Calculated properties

Within r2SCAN+rVV10, Sr,W-codoped polar orthorhombic Hf0.5Zr0.5O2 (Pca2₁) with 3.12% Sr and 3.12% W on the cation sites (stress-free, one quasi-random Hf15Zr15SrWO64 cell) (remark: not checked against measurements) is found to have an a-axis lattice parameter of 5.264 Å, a b-axis length of 5.054 Å and a unit-cell edge c of 5.080 Å. layered hexagonal phase of GaN containing calcium at 8.33% and hafnium at 8.33% of the cation sites, constrained to stay flat (clamped to the wurtzite phase's (0001) plane at 0% biaxial strain, one quasi-random Ga40Ca4Hf4N48 cell) was studied in DFT-PBEsol (remark: not checked against measurements), where its a-axis lattice parameter equals 3.266 Å and its unit-cell edge c equals 4.999 Å. In-doped BaTiO3 perovskite with 1 In on Ti sites and 1 interstitial hydrogen per 8 f.u. (lowest arrangement found, stress-free, space group P1, pseudocubic axes a ≤ b ≤ c) was studied in DFT (LDA) (remark: not checked against measurements), where its cell length a equals 3.958 Å, its cell length b equals 3.995 Å, its cell parameter along the c axis equals 4.024 Å, its V/Z equals 63.62 Å3, its mean metal–anion–metal bridging angle between octahedra equals 173.4 deg and its maximum lattice angle deviation from 90° equals 0.4 deg. Within hybrid DFT (HSE06), Sc,Mo-codoped polar orthorhombic Hf0.5Zr0.5O2 (Pca2₁) with 12.5% Sc and 6.25% Mo on the cation sites (stress-free, one quasi-random Hf13Zr13Sc4Mo2O64 cell) (remark: not checked against measurements) is found to have an a-axis lattice parameter of 5.274 Å, a b-axis length of 5.033 Å and a unit-cell edge c of 5.064 Å. B3 (zinc blende) AlN substitutionally doped with 4.17 cation% Si and 4.17 anion% C (stress-free, one quasi-random Al46Si2C2N46 cell) was studied in DFT (r2SCAN) (remark: not checked against measurements), where its a-axis lattice parameter equals 4.371 Å. Within DFT (LDA), layered hexagonal phase of AlN containing gallium at 12.5% and yttrium at 12.5% of the cation sites, constrained to stay flat (stress-free, one quasi-random Al36Ga6Y6N48 cell) (remark: not checked against measurements) is found to have an a-axis lattice parameter of 3.371 Å and a unit-cell edge c of 4.282 Å. Within DFT (LDA), Sc,V-codoped polar orthorhombic Hf0.5Zr0.5O2 (Pca2₁) with 9.38% Sc and 9.38% V on the cation sites (stress-free, one quasi-random Hf13Zr13Sc3V3O64 cell) (remark: not checked against measurements) is found to have an a-axis lattice parameter of 5.197 Å, a b-axis length of 4.958 Å and a unit-cell edge c of 4.992 Å. Within DFT (LDA), polar orthorhombic (Pca21) HfO2 with La on 6.25% of the cation sites and compensating vacancies on 1.56% of the O sites ((001) film at 0% biaxial strain, one quasi-random Hf30La2O63 cell) (remark: not checked against measurements) is found to have an a-axis lattice parameter of 5.211 Å, a b-axis length of 5.003 Å and a unit-cell edge c of 5.043 Å.